When gaseous NbF4(OiPr)⁻ (doublet, anion of: tetrafluoro(isopropoxo)niobium) is calculated with ωB97X-D3(BJ), the largest ∠F–Nb–O is 113 °.